LDA predicts that a Zr2TiSi2(1 0 0) slab [P4/mbm] (thickness t = 3.4 Å) (remark: doubtful: it includes the strain energy of another functional's geometry) has an E_surf of 2.7 J/m^2.
MACE-MPA-0 (machine-learned potential) predicts that a Pt5Pd(1 1 0) slab [P4/mmm] (thickness t = 3.9 Å) has an E_surf of 1.8 J/m^2.